First-principles data

Se + SH dissociation channel of the isolated Se(SH) molecule by r2SCAN-D4//ωB97X-D3(BJ) (remark: not checked against measurements) => D_0 2.86 eV